[PBEsol] Sc3Ag2Zn3 in No. 189: density of states within about 0.2 eV of the Fermi level = 0.867 states/eV per atom
[PBEsol] TlBiF4 in R-3m: shear modulus (Hill average) = 20.20 GPa, Young's modulus (Hill average) = 53.66 GPa, Poisson's ratio (Hill average) = 0.328, longitudinal speed of sound in a polycrystal = 3.257 km/s, transverse speed of sound in a polycrystal = 1.647 km/s
[PBEsol] La2InCuSi2 in No. 187, lattice fixed to that of La2AgCuSi2 (remark: doubtful): Drude plasma energy (along c) = 2.517 eV, resistivity times mean free path, ρλ (along c) = 17.22 10⁻¹⁶ Ω m²
[PBEsol] ThTeF2 in No. 59: calculated band gap = 1.21 eV
[HSE06] BaCaLa2Rh in No. 123 (remark: doubtful: it includes the strain energy of another functional's geometry): formation energy = -0.36 eV/atom
[r2SCAN] Mg3BeN2O in No. 123: volume = 10.2 Å³/atom
[HSE06] K3WO3F3 in R3: calculated band gap = 6.21 eV; vs lab value: K3WO3F3 (monoclinic, Cm): band gap = 4.3 eV (298 K, minimum energy of interband transitions)
[r²SCAN+D3(BJ)] AuBO2 in No. 15: lowest optical phonon at the zone centre (negative if imaginary) = 85.90 cm⁻¹
[PBEsol+DMFT] RhPt2Sn in No. 123: largest lasting moment of a d shell in the paramagnet = 0.117 μB, largest instantaneous moment of a d shell = 1.202 μB, mass enhancement of the quasiparticles = 1.109
[PBEsol] KRb3Sr4Bi4 in No. 107, +1.2% biaxial strain parallel to (001) (remark: without LO-TO splitting): highest zone-center phonon frequency = 141 cm-1
[HSE06] RbOsF6 in No. 166, lattice fixed to that of CsOsF6: net magnetic moment = 0.38 μB/atom
[rVV10] CsHI2 in No. 15: hole mass (harmonic mean over directions) = 0.856 m_e, shear modulus (Hill average) = 2.41 GPa, Young's modulus (Hill average) = 6.65 GPa, Poisson's ratio (Hill average) = 0.378, longitudinal speed of sound in a polycrystal = 1.839 km/s
[r²SCAN50] Zn2Cd4SeTe5 in No. 156, +3% biaxial strain parallel to (0001): calculated band gap = 3.50 eV
[r²SCAN+D3(BJ)] Cs2NaLiTeSe in I212121: hole mass (harmonic mean over directions) = 0.981 m_e
[HSE06] LiZrAsO5 in No. 15 (remark: doubtful): hole mass (harmonic mean over directions) = 0.740 m_e
[HSE06] CuBiZrS4 in Imma, at 1 GPa: volume = 22.2 Å³/atom
[HISS+SOC] C15 NbCr2 in No. 227, -1.6% axial strain in the [001] direction: density of states within about 0.2 eV of the Fermi level = 0.558 states/eV per atom, energy relative to the unstrained cell = -1.198 meV/atom, uniaxial stress, positive in tension = 3.075 GPa
[LDA] Pt2Cu3 in No. 12: volume = 12.7 Å³/atom
[LDA] HfP2 in No. 129 (remark: doubtful: it includes the strain energy of another functional's geometry): formation energy = -1.02 eV/atom
[PBEsol] stannite Cu2HgSnSe4: lowest optical phonon at the zone centre (negative if imaginary) = 36.12 cm⁻¹
[rSCAN] CsLiZnSe2 in No. 119: calculated band gap = 2.48 eV
[MS0] ScInCO in No. 186: mean electron effective mass = 0.32 m_e
[r²SCAN+SOC] CuTi2SbP2 in No. 25: density of states within about 0.4 eV of the Fermi level = 0.643 states/eV per atom, energy of mixing from CuTi2Sb3 and CuTi2P3 in the P-4m2 structure = 91.31 meV/atom
[r²SCAN+D3(BJ)-ATM] Si2GeO6 in No. 9 (remark: doubtful: it includes the strain energy of another functional's geometry): energy of mixing from SiO2 and GeO2 in the C2/c structure = 9.319 meV/atom
[HSE06] Ag4Si in I-42m: formation energy = 0.09 eV/atom
[PBEsol] Ag2Al2SeS3 in No. 5: volume = 21.5 Å³/atom
[PBEsol+D3(BJ)] InSnSb in No. 216, lattice fixed to that of InSnBi: lowest optical phonon at the zone centre (negative if imaginary) = 67.91 cm⁻¹
[r2SCAN] Pb3HgSe3Te in No. 160: volume = 29.1 Å³/atom
[r2SCAN] tau-MnAl in P4/mmm, -2.4% biaxial strain in the (110) plane: density of states within about 0.2 eV of the Fermi level = 0.491 states/eV per atom, mean Fermi velocity = 5.382 10⁵ m/s, spin polarisation near the Fermi level = -44.25 %, largest spin moment on one atom = 2.779 μB, energy relative to the unstrained cell = 10.12 meV/atom, mean in-plane stress, positive in tension = -5.099 GPa; vs lab value: unstrained MnAl (τ, P4/mmm): ordered moment = 1.94 μB (for Mn)
[HISS] Zr4AgAl3 in I4/mmm: calculated band gap = 0.00 eV
[MS2] TaIr in P4/mmm: formation energy = -0.59 eV/atom
[r2SCAN] In2GaSb3 in No. 36: volume = 33.0 Å³/atom